First-principles data

ReGaGe [I4mm]; r²SCAN; ΔHf -0.04 eV/atom
orthorhombic cesium potassium osmium oxide Cs2KOsO6 [No. 44]; r²SCAN; ΔHf -1.44 eV/atom
hexagonal lanthanum cobalt germanide La2CoGe3 [No. 191]; GGA-PBE; ΔHf -0.71 eV/atom
BaTaS3 [P63/mmc]; r2SCAN+rVV10; ΔHf -1.78 eV/atom
tetragonal calcium rhodium phosphide CaRh2P2 [No. 139]; r²SCAN; ΔHf -1.07 eV/atom
hexagonal Sr-Mg-Ir compound Sr2MgIr3 [No. 194]; r²SCAN; ΔHf -0.29 eV/atom
hexagonal Mo3AsSe3 [No. 176]; GGA-PBE; ΔHf -0.41 eV/atom
monoclinic calcium iron oxide CaFe11O16 [No. 8]; r2SCAN+U; ΔHf -1.74 eV/atom
Ba2TmNbO6 [Fm-3m]; GGA-PBE; ΔHf -3.13 eV/atom
hexagonal La5CSb3 [No. 193]; r²SCAN; ΔHf -1.12 eV/atom
monoclinic neodymium thulium sulfide NdTmS3 [No. 11]; r2SCAN+rVV10; ΔHf -2.44 eV/atom
CsFeUO5 [P-3m1]; r2SCAN+U; ΔHf -2.51 eV/atom